Computed values

crystal	system	theory	remark	segregation energy from a substitutional site in bulk Mo (negative if bound) [eV]
Hf at the Σ9 (114)[1-10] symmetric tilt grain boundary in bcc Mo	substituting for Mo 1.9 Å from the boundary plane, one solute atom per 0.84 nm²	r2SCAN meta-GGA	this method missed its lab check	0.02